- MoRu10Co (R-3, rhombohedral): AM05 density of states within about 0.4 eV of the Fermi level 1.124 states/eV per atom
- MgSc3Ru2 (P4/mmm, tetragonal), (1 1 0) surface plane, slab thickness = 4.5 Å: vdW-DF2 (remark: doubtful) density of states within about 0.2 eV of the Fermi level 0.695 states/eV per atom
- CaCo2As2 (P4/nmm, tetragonal), (1 0 0) surface plane, slab thickness = 4.0 Å: LDA work function 3.78 eV
- Hf2TiS4Se2, point defect Se_{S}^{0} (next to 2 Hf and 1 Ti) in a sheet, 27-atom supercell: HSE06 ionization potential 6.29 eV